SCAN+rVV10 predicts that ZrMnGe (space group Pnma) has a magnetic moment of 0.97 Bohr magnetons per atom. WC gives the (010) surface of Rb2Se5 (space group C2/m) (8.5 Å film) a surface energy of 0.26 J/m2. DFT (PBEsol) gives the Mg_Ti defect in orthorhombic TiPdSi (space group Pnma) (1 out of 8) a substitution energy E_sub of 1.40 eV. DFT (PBEsol) gives the Pb_Y defect in delafossite YCuO2 (space group R-3m) (1 out of 7) a calculated max. energy gap near EF of 2.521 eV and a calculated gap between the highest occupied and lowest unoccupied levels of 0.027 eV. In experiments on undoped YCuO2 (phase not stated), the optical gap is 3.5 eV. SevenNet-l3i5 (machine-learned potential) predicts that the Ca_La defect (7-fold site) in orthorhombic La3BiO7 (space group Cmcm) (1 out of 12) has a substitution energy E_sub of 2.88 eV. HSE06 hybrid DFT gives tetragonal WRh8(100) surface (space group I4/mmm) (slab thickness = 8.1 Å) a calculated E_gap of 0.00 eV. PET-OMat-S (machine-learned potential) gives a neutral Sb vacancy in Ge2BiSbSe5 (space group Cm) (36-atom cell, from the pure elements) an E_f of 1.33 eV. HSE06+D3(BJ) gives the neutral V_S defect in trigonal HfSnS2Te2 (space group P-3m1) (24-atom simulation cell) an electronic density of states near the Fermi level (within about 0.4 eV) of 0.145 states/eV per atom. r2SCAN+D3(BJ)-ATM gives triclinic AuCu5Sn4 (space group P1) an electronic density of states near the Fermi level (within about 0.4 eV) of 0.296 states/eV per atom. DFT (PBEsol) gives the neutral Al_i defect in tetragonal Sc12ZrAl3 (space group P4/mmm) (32-atom simulation cell) an electronic density of states near the Fermi level (within about 0.4 eV) of 1.200 states/eV per atom. HISS gives the (100) surface of Co2Pt2Cu3 (space group C2/m) (10.2 Å film) (remark: doubtful: it includes the strain energy of another functional's geometry) a surface energy of 1.89 J/m2. DFT (PBEsol) predicts that orthorhombic NiPt2Ag5 (space group Cmmm) has an electronic density of states near the Fermi level (within about 0.4 eV) of 0.834 states/eV per atom, a spin polarization around the Fermi energy of -14.67 %, a modulus of rigidity (Hill average) of 39.94 GPa, a Young's modulus (Voigt–Reuss–Hill average) of 110.7 GPa, a highest phonon frequency at q = 0 for the cell used in the calculation of 205.1 cm^-1 and a maximum spin magnetic moment on a single atom of 0.214 Bohr magnetons. DFT-LDA gives the Sn_Ga defect in trigonal Pt2Ga2Al (space group P-3m1) (1 out of 18) an electronic density of states near the Fermi level (within about 0.4 eV) of 0.206 states/eV per atom. DFT (PBEsol) predicts that rhombohedral InCrO3 (space group R-3) has a bulk elastic modulus of 193 GPa. BEEF-vdW gives the Ag_Pd defect in tetragonal MnPd2Ga (space group P4/mmm) (1 out of 16) an electronic density of states near the Fermi level (within about 0.4 eV) of 0.561 states/eV per atom, a spin polarization around the Fermi energy of -58.28 %, a total spin moment ms of the cell of 33.19 Bohr magnetons and a maximum spin magnetic moment on a single atom of 3.801 Bohr magnetons. r2SCAN+SOC gives trigonal La3In2Ga(10-10) surface (space group P-3m1) (slab thickness = 14.1 Å) a workfunction of 3.03 eV. HSE06 hybrid DFT predicts that the neutral V_Zr defect (13-fold site) in tetragonal MgZr2Pt (space group P4mm) (pure-element reservoirs, 32-atom supercell) (remark: doubtful: it includes the strain energy of another functional's geometry) has an E_f of 4.00 eV. DFT-LDA gives tetragonal Pb8Te(001) surface (space group I4/mmm) (slab thickness = 10.0 Å) (remark: doubtful: it includes the strain energy of another functional's geometry) a surface energy of 0.41 J/m2. HSE06 hybrid DFT predicts that Ca3MgO4 (space group Cmmm) has a calculated E_gap of 5.59 eV. HSE06 hybrid DFT predicts that the (110) surface of TbPo (space group Fm-3m) (9.0 Å film) has a calculated E_gap of 0.00 eV. HISS predicts that the neutral v_Se defect (next to 2 Hf and 1 V) in a sheet of HfTiV2Se8 (36-atom simulation cell) (remark: doubtful: this k-mesh is coarse for a metal) has a workfunction of 6.02 eV. DFT (PBEsol) predicts that orthorhombic Sc3Mn2PdGe3 (space group Amm2) (remark: not the ground state) has a formation enthalpy of -0.73 eV per atom. r2SCAN meta-GGA gives monoclinic Sc2V2As3PO16 (space group Cm) an average distance d_avg from P to the 4 nearest atoms of 1.545 Å and an average distance d_avg from As to the 4 nearest atoms of 1.697 Å. HSE06 hybrid DFT predicts that NiGe (space group P213) has a calculated E_gap of 0.00 eV.